Calculated properties

DFT (r2SCAN) gives the (010) surface of LuTaO4 in Pc (10.1 Å film) an ionization potential of 7.63 eV.
DFT (LDA) predicts that a (001)-oriented film of CaBr2 (calcium bromide) (~11 Å thick, outermost Ca replaced by Sr) has an ionization potential of 6.21 eV.
rSCAN gives a sheet of Bi6Te6Se2S an ionization potential of 5.75 eV.
DFT-PBEsol predicts that the (10-10) surface of CsInI2 in P-3m1 (13.4 Å film) has an ionization potential of 5.18 eV.
rVV10 gives a sheet of GeCr2SiSe6 in R3 (2 layers) an ionization potential of 5.67 eV.
DFT-PBE predicts that the (11-20) surface of GaAlAsSb in P3m1 (8.5 Å film) has an ionization potential of 5.06 eV.
DFT-PBE gives the (0001) surface of GaAlO3 in R-3 (4.4 Å film) an ionization potential of 5.94 eV.
DFT-PBEsol predicts that a (110)-oriented surface of AlAs (aluminum arsenide) (d_slab = 6.0 Å) has an ionization potential of 5.38 eV. Experiment gives AlAs (F-43m) an ionisation energy of 6 eV.
HSE06@PBE gives body-centered tetragonal ZnO(100) (d_slab = 11.2 Å) an ionization potential of 7.24 eV. In experiments on ZnO (P63mc), the ionisation energy is 8 eV (approximate).
DFT-PBE gives the v(Se)^0 defect (3-fold site) in a sheet of Sb2Se2Te (with -1.5% equibiaxial in-plane strain applied to a 35-atom cell) (remark: doubtful) an ionization potential of 4.95 eV.
SCAN gives a freestanding sheet of BiSbTe3 in P2/m (2L) an ionization potential of 4.90 eV.
DFT-PBEsol gives vacancy-ordered double perovskite Cs2TeCl6(111) (d_slab = 18.1 Å) an ionization potential of 6.06 eV.
DFT-PBE predicts that Cd2Zn3S3Se2(11-20) in R3m (d_slab = 3.9 Å) has an ionization potential of 5.93 eV.
DFT-PBEsol gives CuInSeS(010) in Cc (d_slab = 8.0 Å) an ionization potential of 5.11 eV.
PBE+D3 predicts that Cs2SnI6 double perovskite(111) (d_slab = 6.7 Å) has an ionization potential of 5.70 eV. Experiment gives Cs2SnI6 (Fm-3m) an ionisation energy of 5.92 eV (approximate value, X-ray photoelectron spectroscopy).
WC gives a (110)-oriented film of InAs (indium arsenide) (~9 Å thick, outermost As replaced by Sb) an ionization potential of 4.39 eV.
DFT-PBEsol gives the (010) surface of Ta2O5 in Cmmm (6.5 Å film) an ionization potential of 5.65 eV.
PBE0@PBE predicts that a sheet of GeH in P-3m1 (1 layer) has an ionization potential of 5.54 eV.
DFT-PBE gives the (11-20) surface of InGaPSb in R3m (6.4 Å film) an ionization potential of 4.88 eV.
DFT-PBE predicts that the (100) surface of GeSc2SeTe3 in Imm2 (11.6 Å film) has an ionization potential of 4.81 eV.
SCAN gives a (010)-oriented surface of InGa2As3 (indium gallium arsenide) in Imm2 (d_slab = 12.5 Å) an ionization potential of 5.07 eV.
DFT-PBEsol gives a (100)-oriented surface of LaScAl2O6 (lanthanum scandium aluminum oxide) in Imm2 (d_slab = 10.6 Å) (remark: doubtful: the cells may differ in a second way, such as a distortion that only some of them made, so their differences needn't come from the stated change) an ionization potential of 5.64 eV.
DFT (LDA) gives a freestanding sheet of Sc2Ge2S5 in P-3m1 (2L) an ionization potential of 6.23 eV.
PBE+D4 predicts that SiO2(100) in Pna2_1 (d_slab = 10.2 Å) has an ionization potential of 6.97 eV. Experimentally, SiO2 (amorphous) has an ionisation energy of 9.4 eV.